{"compound": "α-cristobalite SiO2(101) with 4.9 single silanols per nm²", "system": "etch step (*O)3Si(CF3) + HCl(g) → (*O)2SiCl(CF3) + *OH (HCl breaking the Si-O back bond), 1.63 nm² cell", "method": "RPBE//r²SCAN+rVV10", "remark": "r2SCAN+rVV10 missed its lab check on barriers", "E_a (from the adsorbed state) [eV]": 1.80, "E_TS (relative to separated reactants) [eV]": 1.73, "backward activation energy E_a,b [eV]": 1.05}
{"compound": "OH/H-terminated Si(100)-(2×1) (one of each per dimer, all OH on the same side of the dimer row)", "system": "reaction O-H* + MgCp2 → O-Mg(C5H5)* + CpH (first ligand exchange), cell area 1.18 nm²", "method": "rev-vdW-DF2//r²SCAN+rVV10", "remark": "r2SCAN+rVV10 missed its lab check on barriers; a higher saddle may lie on the way", "activation energy E_a measured from the adsorbed state [eV]": 0.21, "energy of the transition state with respect to the infinitely separated reactants [eV]": -0.53, "reverse barrier from the adsorbed products [eV]": 0.40, "overall kinetic barrier (largest E_later − E_earlier over all pairs of states, counting desorption) [eV]": 0.21}
{"compound": "Si(001)-(2×1) with no spectator adsorbates around the reaction site", "system": "reaction H* + H* → H2(g) (recombinative desorption) at the two atoms of one dimer (Ge-H and Ge-H), 2.36 nm² supercell", "method": "rev-vdW-DF2//r²SCAN+rVV10", "remark": "r2SCAN+rVV10 missed its lab check on barriers; a higher saddle may lie on the way; other bonds change too; the surface rearranged as it relaxed", "E_a [eV]": 1.79, "reverse barrier from the adsorbed products [eV]": 0.90}